First-principles data

| Crystal | Space group | Case | Method | Remark | Result |
|---|---|---|---|---|---|
| fluorite-type PtSn2 | Fm-3m | - | HSE | - | theoretical band gap 0.00 eV |
| Ta₃Zn₂N | P4₁32 | point defect P_N, site fraction 1/4 | HSE | - | theoretical gap between filled and empty levels 0.000 eV |
| MnNiSe₂(101̄0) slab | P3̄m1 | d_slab = 12.6 Å | r2SCAN+rVV10 | - | work function 5.38 eV |
| V4Mo | R-3m | (0001) surface, 17.4 Å film | r²SCAN | - | surface energy 3.25 J/m² |
| TaRhCoZn(110) slab | F4̄3m | d_slab = 8.5 Å | HSE | - | density of states within about 0.2 eV of the Fermi level 0.343 states/eV per atom; spin polarisation near the Fermi level 14.37 %; largest spin moment on one atom 1.642 μB |
| Mn₃Fe₂Co₂(112̄0) slab | R3m | d_slab = 3.6 Å | HSE | doubtful | work function 3.53 eV |
| CdSe | Fm3̄m | point defect Ru_Cd, dopant: Ru, 6.25% | HSE | - | theoretical gap between filled and empty levels 0.000 eV |
| Cu8P | I4/mmm | (100) surface, 7.6 Å film | HISS | - | theoretical band gap 0.00 eV |
| PtNiGe | P4/nmm | - | GGA-PBEsol | - | lattice constant a 3.619 Å; lattice constant c 6.145 Å |
| LaMnSbO₆ | P312 | neutral point defect Oᵢ, 27-atom supercell, referenced to the pure elements | r²SCAN | doubtful: it includes the strain energy of another functional's geometry | formation energy 1.43 eV |
| La₄Pd₂Sn₅(110) slab | C2/m | d_slab = 12.9 Å | HSE | doubtful: it includes the strain energy of another functional's geometry | surface energy 1.12 J/m² |
| Sr₂Pt₄Ga₃Sn | P4̄m2 | point defect Pb_Sn, site fraction 1/4 | mBEEF | doubtful: it includes the strain energy of another functional's geometry | substitution energy 0.87 eV |
| FeSi-type RuSi | - | point defect Rh_Ru, site fraction 1/16 | AK13 | doubtful: the moment doesn't fit the electron count, so bands are partly filled on this k-mesh | net spin moment of the cell 0.530 μB; largest spin moment on one atom 0.103 μB |
| Ti₂Pt₂S₆TeSe | P1 | - | r2SCAN+D3(BJ)-ATM | - | theoretical band gap 0.32 eV |
| In₃GaTe₂Se₂ | Pm | 2D slab, 2L | rVV10 | - | cleavage energy 0.32 J/m² |
| Ti₂TaNi₂Al₅(100) slab | P4/mbm | d_slab = 4.3 Å | HSE | - | work function 4.04 eV |
| W2VReS8 | Imm2 | neutral Re-on-S antisite (site 4 of 4), 24-atom cell | r²SCAN | - | net spin moment of the cell 3 μB; largest spin moment on one atom 2.427 μB |
| rock-salt InSe | Fm3̄m | - | r²SCAN | - | density of states within about 0.4 eV of the Fermi level 0.434 states/eV per atom |
| W₆IrCo | Pm3̄ | point defect In_Ir, site fraction 1/4 | r²SCAN | - | density of states within about 0.4 eV of the Fermi level 0.794 states/eV per atom; spin polarisation near the Fermi level -9.00 %; net spin moment of the cell 9.412 μB; largest spin moment on one atom 1.681 μB |
| MgNb₂C | Cm | - | r2SCAN+SOC | doubtful: the average over energy may be far from the value at the Fermi level itself, and can even change the other way | density of states within about 0.4 eV of the Fermi level 0.549 states/eV per atom |
| Y₂Ni₂Te | P6̄m2 | neutral point defect V_Ni (site 1 of 2), 35-atom simulation cell | GGA-PBEsol | - | density of states within about 0.4 eV of the Fermi level 0.749 states/eV per atom |
| Zr₄NiCu | I422 | point defect Ta_Zr, site fraction 1/16 | r²SCAN | - | lattice constant a 6.556 Å; lattice constant c 5.140 Å; mean distance from the doped site to its 15 nearest neighbours 3.127 Å; change in volume per atom -1.204 % |
| Ag₅Pb₂O₆ | P3̄1m | neutral point defect V_Ag (3-fold site), 26-atom simulation cell | TPSS | - | density of states within about 0.4 eV of the Fermi level 0.087 states/eV per atom |
| Y₃NiGa₃Sn₂(101̄0) slab | P6̄2m | d_slab = 6.2 Å | r²SCAN | - | density of states within about 0.2 eV of the Fermi level 0.516 states/eV per atom |